First-principles data

According to GGA-PBEsol, IrRuVSi$_3$ (Pmm2) has a volume of 15.1 Å³ per atom.
According to LDA, MgPt2 (Fd-3m) (remark: without LO-TO splitting) has a highest zone-center phonon frequency of 281 cm⁻¹.
At the GGA-PBEsol level, HgAg$_2$SiS$_3$Se (Cm) shows a bulk modulus of 58 GPa.
According to r²SCAN, Y$_4$CaSrO$_8$ (Amm2) (-1.2% biaxial strain in the (001) plane) has a volume of 14.3 Å³ per atom.